Computed values

Compound & Symmetry & System & Theory & Remark & Result & experimental value \\
\hline
karrooite (magnesium dititanate) & Cmcm & - & HSE06 hybrid DFT & - & calculated smallest direct gap 4.587 eV & band gap = 3.6 eV (298 K) \\
CSi3 & P2/m & - & r2SCAN+rVV10 & - & density of states within about 0.2 eV of the Fermi level 0.172 states/eV per atom & - \\
Zn$_2$AgAu$_2$Ba & P-3m1 & - & MACE-MPA-0 (machine-learned potential) & - & elastic constant C44 18.75 GPa; Poisson's ratio (Hill average) 0.320; longitudinal speed of sound in a polycrystal 2.859 km/s; transverse speed of sound in a polycrystal 1.471 km/s; elastic Debye temperature 172.6 K & - \\
LaSi$_2$TaO$_8$ & I-4 & - & r2SCAN meta-GGA & - & hole mass (harmonic mean over directions) 1.210 m_e & - \\
Pt$_2$Ti$_2$Sr & I4/mmm & - & MS1 & - & calculated band gap 0.0 eV & - \\
ordered Cs$_{0.25}$K$_{0.75}$H & I4/mmm & - & CHGNet 0.3.0 (machine-learned potential) & - & volume 25 Å³ per atom & - \\
LaMg$_2$Ca & Fm-3m & - & HSE06 hybrid DFT & - & density of states within about 0.2 eV of the Fermi level 0.768 states/eV per atom; mean Fermi velocity 4.116 10⁵ m/s & - \\
ScYO3 & P21/m & - & r2SCAN meta-GGA & - & formation energy -3.6 eV per atom & - \\
pyroxene-type GaBiO$_3$ & - & - & HSE06 hybrid DFT & - & calculated smallest direct gap 3.207 eV & - \\
Mn$_2$SrSb$_2$ & P-3m1 & - & HISS & not the ground state; doubtful: it relaxed to a cell whose proportions differ from the given one's by over 8% & lowest optical phonon at the zone centre (negative if imaginary) 66.21 cm⁻¹ & - \\
Mg2ScNbO6 & C2/m & - & r2SCAN meta-GGA & doubtful & electron effective mass 0.94 electron masses & - \\
ordered TiTe$_{0.75}$Se$_{0.25}$ & C2 & - & HSE06 hybrid DFT & without LO-TO splitting & highest zone-center phonon 286 cm⁻¹ & - \\
Rb$_2$Ca$_2$SbBi & P4mm & +3% strain along [100], no Poisson relaxation & GGA-PBEsol & doubtful & static dielectric constant 13 & - \\
Zr$_2$Ta & P6/mmm & - & GGA-PBEsol & - & calculated band gap 0.0 eV & - \\
ordered W$_{0.5}$Mo$_{0.5}$Si & P2$_1$/m & - & PET-OMat-S (machine-learned potential) & - & lowest optical phonon at the zone centre (negative if imaginary) 128.8 cm⁻¹ & - \\
zinc hexafluorostannate & R-3 & (0001) in-plane biaxial strain of -1.5% & DD-RSH-CAM & - & calculated smallest direct gap 10.72 eV & - \\
PdPtNi$_2$V$_2$ & Pmm2 & - & r2SCAN meta-GGA & - & density 11.30 g/cm³; mean distance to the nearest neighbour 2.569 Å; lattice constant a 2.664 Å; lattice constant b 3.591 Å; lattice constant c 8.000 Å; mean distance from Pt to its 12 nearest neighbours 2.637 Å & - \\
MgP$_3$ & R-3m & - & optB88-vdW & doubtful: it includes the strain energy of another functional's geometry & formation energy -0.2 eV per atom & - \\
Ti2NAs & P63/mmc & - & MS2 & - & volume 13 Å³ per atom & - \\
MoNbSSe$_3$ & P3m1 & - & rev-vdW-DF2 & - & formation energy -0.8 eV per atom & - \\
IrPdGeSi & Cmmm & - & GGA-PBEsol & without LO-TO splitting & highest zone-center phonon 449 cm⁻¹ & - \\
AuCs$_2$H & R-3m & - & GGA-PBEsol & - & elastic Debye temperature 98.27 K & - \\
ordered WSi$_{0.5}$Ge$_{1.5}$ & Amm2 & - & PET-MAD-S 1.6 (machine-learned potential) & - & formation energy 0.0 eV per atom & - \\
indium(III) arsenate & Cmmm & - & GGA-PBEsol & - & volume 11 Å³ per atom & - \\